Simulation summary

Calculations on Na3BiCo2W2O12 (P1, triclinic) with r²SCAN+U yield a maximum local magnetic moment of 2.87 μB, a saturation magnetization of 0.00 T and an energetic preference for ferromagnetism over the lowest-lying alternative ordering of -19 meV per magnetic atom.

With r²SCAN+rVV10, we obtain for Sr2ThS3 (P6_3/mmc, hexagonal) a magnetization M of 0.00 μ_B/atom.

Calculations on Li2Si (R-3m, rhombohedral) with PBE yield an average volume per atom of 16.7 Å^3/atom.

With r²SCAN+rVV10, we obtain for Cs2ZnCl2F2 (Cmcm, orthorhombic) a density of 4.02 g/cm³, a decomposition energy (negative if stable) of 63 meV/atom and an energy of cohesion of 3.51 eV/atom.

Calculations on ThIr2In (P63/mmc) with r2SCAN yield a magnetization M of 0.00 μ_B/atom.

With r²SCAN+U, we obtain for double perovskite La2FeIrO6 an E_form of -2.59 eV/atom.

Calculations on cesium strontium bromide (Pnma, orthorhombic) with PBE yield an E_form of -2.04 eV/atom.

Calculations on SrCuIO6 (R3, rhombohedral) with r²SCAN+rVV10 yield a density of 4.90 g/cm³ and an energy of cohesion of 3.92 eV/atom.

With r²SCAN+rVV10, by a search for non-collinear orders, we obtain for Cs2CoCrS4 (C2/m, monoclinic) a net magnetisation with non-collinear spins allowed of 0.00 μB per formula unit.

With r2SCAN, we obtain for ArSi3O6 (R-3m, rhombohedral) a magnetization M of 0.00 μ_B/atom.

With r2SCAN, we obtain for RbFe(OH)F3 (Pnma, orthorhombic) a magnetization M of 0.00 μ_B/atom.

Calculations on ThPtSn (F-43m) with PBE yield an E_form of -1.06 eV/atom.

Calculations on Hf4TiGa3 (I4/mcm, tetragonal) with PBE yield a magnetization M of 0.00 μ_B/atom.

Calculations on Cs2Mn2PN (P4mm) with r2SCAN yield a maximum local magnetic moment of 3.24 μB, a saturation magnetization of 0.00 T, an abs((N_↑ − N_↓)/(N_↑ + N_↓)) at E_F of 0.0 % and an energetic preference for ferromagnetism over the lowest-lying alternative ordering of -491 meV per magnetic atom.

Calculations on Ho3AlS6 (R3, rhombohedral) with r2SCAN yield an average volume per atom of 22.7 Å^3/atom.

Calculations on Li3Mn2AsTe2 (P4/nmm, tetragonal) with r²SCAN+rVV10 yield an average volume per atom of 22.2 Å^3/atom.

Calculations on Rb2Tl8S5 (C2/m, monoclinic) with r²SCAN+rVV10 yield an average volume per atom of 31.6 Å^3/atom.

With r2SCAN, we obtain for Ti2SnN (R-3m, rhombohedral) a theoretical electronic band gap of 0.00 eV.

Calculations on CoZnGe (Imm2, orthorhombic) with r2SCAN yield an incompressibility of 125 GPa.

Calculations on RbBrCl2 (P4/mmm, tetragonal) with HSE06 yield a theoretical electronic band gap of 2.99 eV.

Calculations on silica (C2/c, monoclinic) with PBE yield an E_form of -2.77 eV/atom. As measured, SiO2 (phase not stated) has a formation enthalpy of -911 kJ/mol, or -3.15 eV/atom.

Calculations on ordered KCd0.5Zn0.5P (Ibam, orthorhombic) with r²SCAN+rVV10 yield an average volume per atom of 23.6 Å^3/atom.

With r2SCAN, we obtain for PbF3 (P42/mcm) a fraction of lead s states at the valence band edge of 37 %.

With r²SCAN+rVV10, we obtain for BaReO3Cl3 (Pmn2_1, orthorhombic) a density of 4.56 g/cm³ and an energy of cohesion of 4.87 eV/atom.